| compound | space group | case | observed | functional | result |
|---|---|---|---|---|---|
| orthorhombic Dy₂Se₂S | Immm | - | - | r2SCAN+rVV10 | density 6.27 g/cm³; energy above competing phases 34 meV/atom |
| 2H delafossite AuAlO₂ | - | - | - | DFT-r2SCAN | density 9.55 g/cm³; energy above competing phases 15 meV/atom; cohesive energy 5.26 eV/atom |
| orthorhombic VReO₄ | Cmmm | - | - | DFT-r2SCAN | density 8.01 g/cm³; energy above competing phases 66 meV/atom; cohesive energy 6.02 eV/atom; states at Fermi level 0.21 per eV per atom |
| Re3N | P-6m2 | - | - | r2SCAN+rVV10 | density 19.59 g/cm³; energy above competing phases -65 meV/atom; cohesive energy 7.34 eV/atom; states at Fermi level 0.41 per eV per atom |
| hexagonal cesium bismuthide (Cs₃Bi) | P6₃/mmc | ISPIN = 1 | Cs3Bi (phase not stated): density 5 g/cm³ (X-ray density) | DFT-r2SCAN | density 4.28 g/cm³; cohesive energy 1.58 eV/atom |
| orthorhombic Hf₃BN₂ | Cmcm | - | - | DFT-PBEsol | density 13.44 g/cm³; energy above competing phases 32 meV/atom; states at Fermi level 0.28 per eV per atom |
| Cr5B6 | Cmmm | - | - | DFT-r2SCAN | density 6.04 g/cm³; energy above competing phases 13 meV/atom; cohesive energy 5.35 eV/atom; states at Fermi level 0.48 per eV per atom |
| tetragonal KAg₄In₈ | I4/mmm | - | - | DFT-r2SCAN | density 7.64 g/cm³; energy above competing phases 40 meV/atom; cohesive energy 2.52 eV/atom; states at Fermi level 0.32 per eV per atom |